single W adatom on the Cu(111) surface alloy with 25 at.% In in the outermost layer / transition-state theory on r2SCAN+rVV10 (remark: not checked against measurements; the adatom is metastable, as it's lower once it enters or rearranges the surface; functionals disagree on its spin; the added element's arrangement is assumed) / rate constant k_hop(25 °C) per path, easiest direction: 44 s⁻¹ / rate constant k_hop(100 °C) per path, easiest direction: 6000 s⁻¹ / rate constant k_hop(250 °C) per path, easiest direction: 1.6e+06 s⁻¹ / rate constant k_hop(400 °C) per path, easiest direction: 3.6e+07 s⁻¹
single Ru adatom on Ru(0001) at +1.5% biaxial strain / transition-state theory on PBEsol with r2SCAN+rVV10's prefactor (remark: not checked against measurements) / rate constant k_hop(25 °C) per path, easiest direction: 110 s⁻¹ / rate constant k_hop(100 °C) per path, easiest direction: 15000 s⁻¹ / rate constant k_hop(250 °C) per path, easiest direction: 3.8e+06 s⁻¹ / rate constant k_hop(400 °C) per path, easiest direction: 8.3e+07 s⁻¹
one adsorbed Cu atom on a (110)-oriented W substrate compressed by 3% along both in-plane directions / transition-state theory on PBEsol with r2SCAN+rVV10's prefactor (remark: not checked against measurements) / rate constant k_hop(25 °C) per path, easiest direction: 7.6e+06 s⁻¹ / rate constant k_hop(100 °C) per path, easiest direction: 8.2e+07 s⁻¹ / rate constant k_hop(250 °C) per path, easiest direction: 1.2e+09 s⁻¹ / rate constant k_hop(400 °C) per path, easiest direction: 5.6e+09 s⁻¹
single Co adatom on the Ta(110) surface alloy with 25 at.% Sn in the outermost layer / transition-state theory on PBEsol with r2SCAN+rVV10's prefactor (remark: not checked against measurements; functionals disagree on its spin; the added element's arrangement is assumed) / rate constant k_hop(25 °C) per path, easiest direction: 1e-10 s⁻¹ / rate constant k_hop(100 °C) per path, easiest direction: 3.4e-06 s⁻¹ / rate constant k_hop(250 °C) per path, easiest direction: 0.47 s⁻¹ / rate constant k_hop(400 °C) per path, easiest direction: 340 s⁻¹
single Mo adatom on Mo(110) with a 3:1 Mo:Ag mixed surface layer / transition-state theory on PBEsol with r2SCAN+rVV10's prefactor (remark: not checked against measurements; the added element's arrangement is assumed) / rate constant k_hop(25 °C) per path, easiest direction: 4.6e-18 s⁻¹ / rate constant k_hop(100 °C) per path, easiest direction: 5.4e-12 s⁻¹ / rate constant k_hop(250 °C) per path, easiest direction: 4.5e-05 s⁻¹ / rate constant k_hop(400 °C) per path, easiest direction: 0.31 s⁻¹
a single Ag adatom on Co(0001) / transition-state theory on r2SCAN+rVV10 with RPBE's prefactor (remark: this method missed its lab check on barriers; only a scale, as the barrier is under 3 kT) / rate constant k_hop(25 °C) per path, easiest direction: 2e+11 s⁻¹ / rate constant k_hop(100 °C) per path, easiest direction: 2.7e+11 s⁻¹ / rate constant k_hop(250 °C) per path, easiest direction: 3.9e+11 s⁻¹ / rate constant k_hop(400 °C) per path, easiest direction: 4.7e+11 s⁻¹